Task: estimate the r2SCAN result for tetragonal Ga<sub>8</sub>AgLi<sub>7</sub>Te<sub>16</sub> (111) (space group #81).
Answer: surface energy γ 0.4 J/m^2

Q: What does r2SCAN+rVV10 give for rhombohedral Sn<sub>3</sub>Na<sub>4</sub>GeP<sub>4</sub> (0001) (space group #160)?
A: The surface energy γ is 0.5 J/m^2.

Task: estimate the r2SCAN result for tetragonal Rh<sub>2</sub>LaP<sub>2</sub> (102) (space group #129).
Answer: surface energy γ 1.1 J/m^2

Experiment gives ZnTe (F-43m) a surface energy of 0.56 J/m² ((110) face, fracture energy, fracture experiments).
Task: estimate the r2SCAN+rVV10 result for a (211) slab of cubic ZnTe (zinc telluride) (space group #216).
Answer: surface energy γ 0.6 J/m^2

Task: estimate the r2SCAN result for tetragonal Ni<sub>4</sub>ScGe<sub>2</sub> (310) (space group #136) (spin polarization neglected).
Answer: surface energy γ 1.8 J/m^2

Task: estimate the r2SCAN result for the (111) surface of VFeRuAl (space group F-43m) (no spin).
Answer: surface energy γ 3.6 J/m^2

Task: estimate the r2SCAN result for triclinic MoLiO<sub>2</sub> (011) (space group #2) (remark: may be polar).
Answer: surface energy γ 1.9 J/m^2

Q: What does r2SCAN give for the (11-20) surface of Zr9Mo4O3 (space group P63/mmc)?
A: The surface energy γ is 2.0 J/m^2.